First-principles data

[DFT-r2SCAN] YAg3Zn (P21/m): hyperbolic bandwidth = 0.00 eV, average interband ε₂ between 800 and 2500 nm = 63
[DFT-r2SCAN] Zn17Ga2 (R-3m): hyperbolic bandwidth = 0.00 eV, average interband ε₂ between 800 and 2500 nm = 104
[DFT-r2SCAN] CaPdPtAl2 (P4/nmm): hyperbolic bandwidth = 0.00 eV, average interband ε₂ between 800 and 2500 nm = 48
[DFT-r2SCAN] Sc8Ge3AsTe4 (R-3m): hyperbolic bandwidth = 0.00 eV, average interband ε₂ between 800 and 2500 nm = 8.3